First-principles data

| Compound | Symmetry | System | Functional | Remark | Result |
|---|---|---|---|---|---|
| Zn$_{5}$Se$_{2}$S$_{2}$Te | Imm2, #44 | - | DFT (LDA) | - | average electron effective mass 0.11 m_e |
| Ca$_{4}$Zn$_{3}$HgAs$_{4}$ | P1, #1 | - | PBE0 | - | atomic volume 23.7 Å³/atom |
| IrRhIn$_{2}$ | P4/mmm, #123 | - | DFT (r2SCAN) | - | cell parameter a 4.591 Å; unit-cell edge length c 3.151 Å; theoretical density 13.12 g/cc; average nearest-neighbour interatomic distance 2.784 Å |
| YMoGe | P4/nmm, #129 | - | SevenNet-l3i5 (machine-learned potential) | without LO-TO splitting | ω$_{max}$(Γ) 229 1/cm |
| Cr$_{4}$AlInB$_{4}$ | C2/m, #12 | - | OFR2 | - | atomic volume 9.9 Å³/atom |
| CsLi$_{2}$Sb | Amm2, #38 | - | SevenNet-0 (machine-learned potential) | - | lowest zone-center optical phonon frequency (negative if imaginary) 24.46 1/cm |
| TiPtRu2 | P4/mmm | on the lattice of TiPtNi2 | DFT (r2SCAN) | - | resistivity–mean free path product in the basal plane 5.273 10⁻¹⁶ Ω m²; c-axis resistivity–mean free path product 6.043 10⁻¹⁶ Ω m² |
| PdPtB$_{2}$ | I$\bar{4}$m2, #119 | at 4.5 GPa | HISS+SOC | - | calculated band gap E$_{g}$ 0.00 eV |